{"formula": "bare amorphous HfO2", "case": "surface Hf atom (bonded to 5 O, and to O of the adsorbate; 1.7 Å below the adsorbate-free surface's top heavy atom) beside reacted acetic acid (split into C2H3O2 (on Hf) and H (on O)), coverage 0.84 per nm²", "xc": "r2SCAN on r2SCAN+rVV10 geometries", "remark": "one small patch, and a learned potential made the glass; other products may be lower", "ground-state partial charge on Hf from Bader analysis [e]": 2.66, "Bader charge of Hf with the core hole (hole charge included) [e]": 2.79}